When LaPt3P (space group P4mm) is calculated with PBEsol, the bulk modulus B_0 is 177 GPa.

When YLuVAsO8 (space group I-4m2) is calculated with PBEsol, the lowest Γ-point phonon frequency excluding acoustic modes (imaginary reported as negative) is 84.23 1/cm, the mean clamped-ion dielectric constant is 4.018, the isotropically averaged refractive index n(λ → ∞) is 2.005 and the n_e − n_o is 0.184.

We ran SevenNet-0+D3(BJ) (machine-learned potential) on Ga6N5As (space group #157) (remark: without LO-TO splitting) and found that its ω_max(Γ) is 488 1/cm.

When La6MoO12 (space group #148) is calculated with r2SCAN (remark: without LO-TO splitting), the ω_max(Γ) is 722 1/cm.

We ran r2SCAN on TiRhGa (space group P63/mmc) and found that its ρλ along the c-axis is 7.904 10⁻¹⁶ Ω m².

We ran PBEsol on In2Ga2P3As (space group #160) and found that its volume is 23 A^3/atom.

We ran HSE06 on MgCd2Bi2 (space group #164) (remark: doubtful: it includes the strain energy of another functional's geometry) and found that its formation energy is -0.1 eV/atom.

We ran SCAN+rVV10 on Sc2InGaN4 (space group R3m) and found that its volume is 11 A^3/atom.

When Ca2N2F (space group #15) is calculated with PET-MAD-S 1.6 (machine-learned potential), the volume is 15 A^3/atom.

When RbK2Cu3P2 (space group #166) is calculated with OFR2, the formation energy is -0.4 eV/atom.

When Ga2STe2 (space group #44) is calculated with PET-OMAD-S (machine-learned potential), the volume is 28 A^3/atom.

When PtBiS (space group #198) is calculated with r2SCAN (remark: without LO-TO splitting), the ω_max(Γ) is 253 1/cm.

We ran WC on VMoN (space group P4/nmm) and found that its volume is 11 A^3/atom.

When ordered BeS0.2Te0.8 (space group #44) is calculated with PBEsol, the volume is 20 A^3/atom.

We ran MACE-MPA-0 (machine-learned potential) on Mn2CoSn (space group F-43m) (+1.2% uniaxial strain along [111]) (remark: without LO-TO splitting) and found that its ω_max(Γ) is 205 1/cm.

When Sr2PtCu3 (space group #166) is calculated with PBEsol (remark: without LO-TO splitting), the ω_max(Γ) is 177 1/cm.